DFT results

Calculations on CrMnRhGe (F-43m, cubic) with r2SCAN yield a reflectance (450 nm) of 45 %, a reflectance (550 nm) of 46 %, a reflectance (633 nm) of 47 % and a reflectance (650 nm) of 47 %.
Calculations on C3H9F6N3O2V2 (P2221, orthorhombic) with r2SCAN+U+rVV10 yield a mean field temperature of 36 K, a Curie Weiss temperature of -35 K, a magnon bandwidth of 19 meV, a fastest magnon speed of 11 km/s and a slowest magnon speed of 0.29 km/s.
Calculations on KPu2Cl7 (Cmmm, orthorhombic) with r2SCAN+rVV10 yield an electron density of states mass of 11 m_e, an effective density of conduction states at 300 K of 9.1e+20 per cm³, a distance to the next conduction band of its spin of 0.05 eV, a hole mass of 48 m_e, a hole density of states mass of 18 m_e and an effective density of valence states at 300 K of 1.9e+21 per cm³.
Calculations on KScI4 (C2/c, monoclinic) with r2SCAN+rVV10 yield an electrons per atom (filled shells, K 3p) of 6.0, a band centre from the valence band top (filled shells, K 3p) of -12.94 eV, an electrons per atom (filled shells, Sc 3d) of 1.6, an electrons per atom (filled shells, I 5p) of 5.4 and a band centre from the valence band top (filled shells, I 5p) of -1.38 eV.
Calculations on Sr2CuAsN (P21/m, monoclinic) with r2SCAN yield a computed band gap of 0.00 eV.
With r2SCAN+SOC, we obtain for Zn2(BO3)Cl (R-3c, rhombohedral) a r2SCAN gap with the coupling of 4.15 eV.
With HSE06, we obtain for Ag2Rh3O8 (C2/m, monoclinic) a computed band gap of 0.13 eV.
With r2SCAN+rVV10, we obtain for RbPuSnI6 (P312, trigonal) a volume of 47.4 Å³/atom.